First-principles data

DFT (PBE) run on tantalum tungsten nitride (TaW2N3) (space group P-6m2) finished: density of states within about 0.2 eV of the Fermi energy = 0.403 states/eV per atom